When a neutral missing oxygen atom (v_{O}) (site 4 of 4) in Mn₂CuAs₂O₈ (P1̄, triclinic) (relative to the pure elements, supercell of 26 atoms) is calculated with vdW-DF2 (remark: doubtful: it includes the strain energy of another functional's geometry), the formation energy E_f is 2.51 eV.
We ran HSE06 hybrid DFT on a neutral missing copper atom (v_{Cu}) in Au₂CuZn₄ (R3̄m, rhombohedral) (28-atom simulation cell) (remark: doubtful) and found that its density of states within about 0.4 eV of the Fermi energy is 0.216 states/eV per atom.
We ran r2SCAN meta-GGA on In4GaAs5 (I-4) and found that its a is 9.513 Å, its c-axis length is 6.022 Å, its density is 5.507 g cm⁻³, its average nearest-neighbour interatomic distance is 2.552 Å and its minimum interatomic distance is 2.470 Å.
We ran DFT (PBEsol) on Sb substituting for Te in Cu2ZnSiSe2Te2 (C2) (1 in 12) and found that its substitutional energy is 0.88 eV.